Q: What does r²SCAN+D4 give for Zn3Te2I2 [Pmc21]?
A: The density-of-states mass of the electrons is 0.20 mₑ, the electrons' least distance to the next band, among the states near their edge is 0.24 eV, the electron mass in the lightest direction is 0.18 mₑ, the electron mass in the heaviest direction is 0.27 mₑ, the electrons' distance to the next band at their edge is 0.30 eV and the density-of-states mass of the holes is 1.09 mₑ.

Q: What does r2SCAN give for tetragonal LaLuPd2Si6 [P4mm]?
A: The volume is 17.6 Å³/atom.

Task: estimate the r2SCAN result for cubic IrPtBe2 [Fm-3m].
Answer: depth of absorption at 30.4 nm by TDDFT 21.4 nm, depth of absorption at 58.4 nm by TDDFT 5.5 nm, reflectance at 30.4 nm by TDDFT 1.38 % and reflectance at 58.4 nm by TDDFT 29.2 %

Q: What does r2SCAN give for orthorhombic HfPdAu2 [Pmmn]?
A: The net moment is 0.00 μB/atom.